DFT results

Hf2InN in P6_3/mmc by r2SCAN meta-GGA => phonon-limited resistivity at 300 K 23.9 μΩ cm
SrMgZnAl2 in Imm2 by DFT (PBEsol) => phonon-limited resistivity at 300 K 12.1 μΩ cm
B2 CoGa in Pm-3m by r2SCAN meta-GGA => phonon-limited resistivity at 300 K 6.5 μΩ cm
AgZn2Al in I-4m2 by DFT (PBEsol) => phonon-limited resistivity at 300 K 8.2 μΩ cm
W2TaMo3 in Cmm2, on the lattice of Ti2TaMo3 by DFT (PBEsol) => phonon-limited resistivity at 300 K 5.9 μΩ cm
ScTiZn in P4/nmm by r2SCAN meta-GGA => phonon-limited resistivity at 300 K 54.2 μΩ cm
Zr2VN3 in Amm2, on the lattice of Nb2VN3 by r2SCAN meta-GGA => phonon-limited resistivity at 300 K 43.9 μΩ cm
TiAlN2 in I4_1/amd by DFT (PBEsol) => phonon-limited resistivity at 300 K 15.0 μΩ cm
RhCu4Al3 in P3m1 by r2SCAN meta-GGA => phonon-limited resistivity at 300 K 11.9 μΩ cm
WPtAu in I4mm, on the lattice of WPtNi by DFT (PBEsol) => phonon-limited resistivity at 300 K 7.3 μΩ cm
BaIn2Sb in P4mm by DFT (PBEsol) => phonon-limited resistivity at 300 K 50.2 μΩ cm
YHfCu4 in P4/mmm by DFT (PBEsol) => phonon-limited resistivity at 300 K 25.8 μΩ cm
hexagonal close-packed Mg, -3.6% uniaxial strain along [11-20] by DFT (PBEsol) => phonon-limited resistivity at 300 K 3.7 μΩ cm; vs lab value: unstrained Mg (hcp, P63/mmc): resistivity = 4.46 μΩ cm (293 K)
TiAl6 in C2/m by DFT (PBEsol) => phonon-limited resistivity at 300 K 26.6 μΩ cm
Au2AgIn in I-4m2 by DFT (PBEsol) => phonon-limited resistivity at 300 K 8.0 μΩ cm
Be5Cu in F-43m, on the lattice of Be5Pd by r2SCAN meta-GGA => phonon-limited resistivity at 300 K 8.4 μΩ cm